DFT results

[GGA-PBE] alpha-Ga(010) slab, 15.5 Å thick film: average distance from each atom to its closest neighbor = 2.632 Å, slab thickness between the outermost nuclei = 13.81 Å, shortest interatomic distance d_min = 2.581 Å
[GGA-PBE] ZrPtSi2 (space group Pmn21), (010) surface, 11.6 Å film: calculated band gap = 0.00 eV
[GGA-PBE] orthorhombic Cd2ZnS3 (space group Cmc21): atomic volume = 23.9 Å³ per atom
[GGA-PBEsol] monoclinic Ge6SnC (space group Cm): enthalpy of formation = 0.31 eV/atom
[r²SCAN] rhombohedral TaTiCN(11-20) slab (space group R3m), 4.6 Å thick film: density of states within about 0.2 eV of the Fermi energy = 0.451 states/eV per atom
[GGA-PBE] rhombohedral BiTlSeTe(11-20) slab (space group R3m), 6.5 Å thick film: ionization energy = 4.37 eV
[SevenNet-l3i5 (machine-learned potential)] trigonal ordered Mg0.5Zn0.5O (space group P3m1), Br_O defect (site 6 of 6), 1 in every 18 substituted: energy of substitution = 2.40 eV
[HSEsol] Hf2Se3S, sheet: calculated band gap = 1.18 eV